We ran r2SCAN with HSE06's shift on amorphous Ge13Se51Te36 (remark: a learned potential made the glass) and found that its optical constant n at 1550 nm is 3.185. When Se-Ge-As glass (31 at.% Ge and 28 at.% As, balance Se) is calculated with r2SCAN with HSE06's shift (remark: a learned potential made the glass), the optical constant n at 1550 nm is 3.160.